Crystal; Symmetry; Theory; Result
C14H17NO2; No. 4; r2SCAN+rVV10; mean atomic volume 8.5 A^3/atom
La-Co-Pd compound La4Co2Pd; No. 122; DFT-r2SCAN; "bare plasma frequency ωpl 1.48 eV; r.m.s. Fermi speed 2.67 ×10⁵ m/s; interconnect figure of merit ρλ 73.0 ×10⁻¹⁶ Ω m²; minimum unscreened plasma frequency 1.27 eV; maximum plasma frequency 1.57 eV; ρλ product along the best axis 71.5 ×10⁻¹⁶ Ω m²"